Simulation summary

Task: estimate the RPBE on rescaled r2SCAN geometries result for a freestanding 1.81-nm-thick (112)-oriented thin film of NbAs (#109) (16 atomic layers, unlike faces with the top one Nb-terminated) (remark: this method missed its lab check on elements' work functions).
Answer: WF (avg. of top and bottom faces) 3.96 eV